Formula, Space group, Case, Theory, Remark, Result
monoclinic V3WSeTe7, #8, "neutral interstitial O (O(i)), 36-atom supercell", rVV10, doubtful: it relaxed to a cell whose proportions differ from the given one's by over 8%, mean density of states in a window of roughly ±0.4 eV centred on E_F 0.519 states/eV per atom; spin polarization near the Fermi level -3.55 %; total magnetic moment per cell 7.956 μB; largest on-site spin moment 1.013 μB
monoclinic HfSTe, #10, "2D form, 1L", HSE06+D3(BJ), doubtful: it includes the strain energy of another functional's geometry, enthalpy of formation -1.24 eV/atom
cubic tantalum manganese germanide TaMn2Ge, #225, -, LDA, -, calculated E_g 0.00 eV
(100)-oriented tetragonal sodium palladium hydride Na2PdH4 surface, #139, 13.1 Å thick layer, mTASK, -, calculated minimum vertical band gap 3.955 eV
rutile IrO2, -, "Re incorporated on the Ir sublattice (Re(Ir)), sublattice concentration 1/8", LAK, -, mean density of states in a window of roughly ±0.4 eV centred on E_F 0.392 states/eV per atom; spin polarization near the Fermi level 10.66 %; largest on-site spin moment 1.628 μB
delafossite InCuO2, -, "Ag incorporated on the In sublattice (Ag(In)), sublattice concentration 1/7", r2SCAN, -, cell length a 3.314 Å; lattice parameter c 17.39 Å; average nearest-neighbor distance at the 6-coordinate dopant site 2.283 Å; per-atom volume change ΔV/V_0 0.238 %
K2NbCl2Br4, C2/m, "(110) surface, 11.7 Å film", r2SCAN, -, mean density of states in a window of roughly ±0.2 eV centred on E_F 1.206 states/eV per atom
HfTa4CN3, Cm, -, r2SCAN, -, V/N 11.9 A^3/atom
trigonal barium copper oxide BaCuO2, #152, -, r2SCAN, -, mean density of states in a window of roughly ±0.4 eV centred on E_F 0.518 states/eV per atom
(110)-oriented tetragonal intermetallic TiW4 surface, #87, 10.0 Å thick layer, MACE-MPA-0 (machine-learned potential), -, surface energy σ 3.81 J/m2
Li6AsSb, P-6m2, "neutral O interstitial, 24-atom cell", HSE06, -, calculated maximum gap around the Fermi energy 1.185 eV; calculated gap between the highest occupied and lowest unoccupied levels 1.185 eV
(100)-oriented tetragonal intermetallic Au3In4Sn2 surface, #119, 4.6 Å thick layer, HSEsol, -, calculated E_g 0.00 eV
(10-10)-oriented hexagonal intermetallic Be2Re surface, #194, 7.5 Å thick layer, HISS, doubtful: it includes the strain energy of another functional's geometry, surface energy σ 4.19 J/m2
(11-20)-oriented hexagonal intermetallic BaCuBi surface, #187, 6.9 Å thick layer, PBEsol, -, mean density of states in a window of roughly ±0.2 eV centred on E_F 0.195 states/eV per atom
rhombohedral intermetallic Au4AgZn2Al, #166, "neutral Au-site vacancy (V(Au)) (8-fold site), supercell size: 32 atoms, reference: pure elements", HSE06, doubtful: it includes the strain energy of another functional's geometry, formation energy 0.62 eV
(100)-oriented orthorhombic barium strontium cadmium arsenide BaSrCdAs2 surface, #36, 9.0 Å thick layer, r2SCAN+D3(BJ)-ATM, -, electron affinity (EA) 2.79 eV